Crystal & Symmetry & Theory & Remark & B/G & Longitudinal acoustic velocity [km/s] & Shear sound velocity [km/s] & Debye-averaged speed of sound [km/s] & Debye temperature θD [K] & Minimal lattice thermal conductivity (k_min) [W/m·K] \\
\hline
Mg2NiZn3 & R-3m & r2SCAN meta-GGA & metallic, and in good metals electrons carry most of the heat & 1.50 & 5.59 & 3.32 & 3.68 & 445 & 1.1 \\